First-principles data

With ωB97X-D3(BJ), we obtain for the gas-phase AlF3 + SiH2I2 ligand-exchange product complex before dissociation into AlF2I and SiH2FI (singlet) a d(Si–F) for the bond formed by the reaction of 1.68 Å and a Mayer bond order for the silicon–fluorine bond established in the course of the reaction of 0.79.

Calculations on gaseous SiF2ClBr⁻ (doublet, anion of: bromochlorodifluorosilane) with ωB97X-D3(BJ) yield a distance from the silicon centre to a ligand fluorine atom of 1.622 Å, an internuclear separation R(Si–Cl) of 2.226 Å, an internuclear separation R(Si–Br) of 2.472 Å, a bromine–silicon–chlorine angle of 160 deg, a bromine–silicon–fluorine angle of 96 deg and a chlorine–silicon–fluorine angle of 97 deg.

Calculations on the third transition state in the aqueous cleavage of the Si-F bond of Si(OH)3-F by water (helped by NH4⁺) (3 further explicit waters, etchant at 1 mol/L, associative path; at this point: Si-F breaks and 2 H transfers) with B3LYP-D4/C-PCM yield a Si–F(leaving group) distance of 2.154 Å and an imag. freq. (abs. value) of 177 cm^-1.

Calculations on the product complex of the gas-phase ligand exchange SiF4 + Al(C2H5)3 → SiF3CH2CH3 + Al(C2H5)2F (singlet) with ωB97X-D3(BJ) yield a scissile Si–F bond distance of 2.93 Å, a Si-F Mayer bond order (bond broken by the reaction) of 0.05, a scissile Al–C bond distance of 3.92 Å, an Al-C Mayer bond order (bond broken by the reaction) of 0.00, a d(Si–C) for the bond formed by the reaction of 1.83 Å and a Mayer bond order for the silicon–carbon bond established in the course of the reaction of 1.16.